Q: What does DFT-r2SCAN give for Rh2GeSi (P21/m)?
A: The resistivity times mean free path along worst axis is 59.6 ×10⁻¹⁶ Ω m².

Task: estimate the DFT-r2SCAN result for Mg2Rh3In (P4/mmm).
Answer: resistivity times mean free path along worst axis 13.0 ×10⁻¹⁶ Ω m²

Q: What does DFT-r2SCAN give for V2NiP3 (C2/m)?
A: The resistivity times mean free path along worst axis is 38.0 ×10⁻¹⁶ Ω m².

Q: What does DFT-r2SCAN give for Ba3YZn4 (P4/mmm)?
A: The resistivity times mean free path along worst axis is 67.3 ×10⁻¹⁶ Ω m².

Q: What does DFT-r2SCAN give for Mg2ZrRh4Ge (P4/mmm)?
A: The resistivity times mean free path along worst axis is 28.7 ×10⁻¹⁶ Ω m².

Q: What does DFT-r2SCAN give for Rb3Be2F8 (R-3m)?
A: The resistivity times mean free path along worst axis is 120 ×10⁻¹⁶ Ω m² and the spin polarisation of current is -100 %.

Q: What does DFT-r2SCAN give for Pd2AuTe3 (P-3m1)?
A: The resistivity times mean free path along worst axis is 37.5 ×10⁻¹⁶ Ω m².

Task: estimate the DFT-r2SCAN result for Ti3Tc2Ag (P4/mmm).
Answer: resistivity times mean free path along worst axis 12.7 ×10⁻¹⁶ Ω m²

Task: estimate the r2SCAN+rVV10 result for HfV2Se6 (C2/m).
Answer: resistivity times mean free path along worst axis 862 ×10⁻¹⁶ Ω m² and spin polarisation of current -32 %

Q: What does DFT-r2SCAN give for La2PdPtSi4 (Amm2)?
A: The resistivity times mean free path along worst axis is 28.9 ×10⁻¹⁶ Ω m².

Q: What does DFT-r2SCAN give for CaAgGe (Imm2)?
A: The resistivity times mean free path along worst axis is 40.7 ×10⁻¹⁶ Ω m².

Q: What does r2SCAN+rVV10 give for Sr8Bi5Se (I-4)?
A: The resistivity times mean free path along worst axis is 62.9 ×10⁻¹⁶ Ω m².